Simulation summary

Crystal; Theory; Remark; Lowest hopping diffusion barrier [eV]; Ea for exchange with a surface atom [eV]
Cr adatom on Fe(100); r2SCAN+rVV10; "this method missed its lab check on barriers; functionals disagree on its spin"; 0.508; 0.884